crystal & space group & case & theory & remark & result \\
\hline
magnesium and tantalum co-doped Hf0.5Zr0.5O2, monoclinic P21/c polymorph, 6.25% and 12.5% of cation sites respectively & - & fully relaxed, single Hf13Zr13Ta4Mg2O64 SQS & HSE06 & - & mean static permittivity (at fixed strain) 18.8; lowest principal static permittivity (at fixed strain) 15.8; middle principal static permittivity (at fixed strain) 19.4; highest principal static permittivity (at fixed strain) 21.3 \\
hydroxylated α-Al2O3(0001) slab carrying 15.3 bridging OH groups per square nanometer of surface & - & surface Al atom (bonded to 5 O; 1.4 Å below the adsorbate-free surface's top heavy atom) beside intact adsorbed WOCl4, 0.73 nm⁻² coverage & HSE06 ΔSCF on r2SCAN+rVV10 geometries & its lab check passed, but had no case like this; a bond of the surface opens & core-level Al 2p3/2 binding-energy shift (relative to the substrate's own line) 0.49 eV \\
fluorinated m-ZrO2(-111) with 18.0 F/nm² & - & reaction ZrH* + 3 F* → Zr vacancy + ZrHF3(g) at a top Zr atom (originally bonded to 6 F; already out on the surface, 6.4 Å from its lattice site), rebuilt surface structure, A_cell = 1.33 nm² & RPBE//r2SCAN+rVV10 & not checked against measurements; includes a rearrangement of the surface; the surface has many rebuilt forms, and lower ones may exist; the surface is metastable, as it has a lower form & desorption energy of the etch product -0.50 eV \\
cubic ordered AlSb0.75As0.25 & P-43m & substitutional Bi on the Al site, chemically ordered alloy & r2SCAN+rVV10 with HSE06 band edges & - & zero phonon line (electron capture at charge +1) 0.80 eV; relaxation energy (electron capture at charge +1) 0.11 eV; mean phonon energy (electron capture at charge +1) 27 meV; lower bound on the Huang Rhys factor (electron capture at charge +1) 4.2; classical barrier to nonradiative capture (electron capture at charge +1) 1.03 eV; emission width at 300 K (electron capture at charge +1) 0.19 eV \\
o-Hf0.5Zr0.5O2(100) on a-SiO2 & - & O atom (bonded to 1 Si at 1.64 Å, 1 Zr at 2.18 Å and 1 Hf at 2.35 Å; 3.9 Å from the defect's centre; 0.3 Å into the orthorhombic Hf0.5Zr0.5O2 from the interface) at an O vacancy with added 2 H (charge -2; 0.1 Å into the amorphous SiO2 from the interface) in a stack & HSE06 & one small model of the interface; the alloy is an ordered stand-in & intrinsic-atomic-orbital (IAO) charge of O (ground state) -0.89 e \\
amorphous 3:2:1 indium-gallium-zinc oxide & - & O atom (bonded to 3 In; 2.77 Å from the defect) at an O vacancy (charge +2; the missing O was bonded to 2 In, 1 Ga and 1 Zn; nearest metals In at 2.5 Å, Zn at 2.5 Å, In at 2.6 Å, Ga at 3.1 Å and Ga at 3.1 Å) & HSE06 on r2SCAN geometries & such values missed their lab check; a learned potential made the glass & quadrupole coupling C_Q of ¹⁷O 5.56 MHz \\
thermal ALD of Ru on Ru(0001) from Ru(C6H6)(chd), then H2 & - & doses: 10 Pa for 2 s then 100 Pa for 10 s, with 5 s purges, chd: 1,3-cyclohexadiene & a mean-field microkinetic model on optB88-vdW//rev-vdW-DF2 (worse than guessing on published processes) & this model missed its lab check; the model has no sink for the precursor's carbon, so any that stays limits growth; self-limited growth, with solid C favoured; not yet steady; growth that counts as self-limited may still rise with the dose & net Ru growth per cycle (100 °C) 0.22 atoms/nm² \\
low-cristobalite SiO2 (101) facet terminated by single silanols at 4.9/nm² & - & O atom (in CH3O3Zn; bonded to O and Zn; accepting an H bond from O) of the adsorbed product of the step O-ZnMe* + O3 → O-Zn(OOOMe)* (earlier: ZnMe2 binds at O-H and loses Me as CH4), 0.61 nm⁻² coverage & r2SCAN ΔSCF on r2SCAN+rVV10 geometries & not checked against measurements; the product may have lower forms & initial-state part of the O 1s shift (relative to O bonded to O in gaseous O3) -2.05 eV \\